DFT results

Ca3SiF2 (Cmcm)
functional: hybrid DFT (HSE06)
Θ_D (elastic): 401.9 K

Sr2SbCl (R-3m)
functional: DFT-PBEsol
Θ_D (elastic): 186.2 K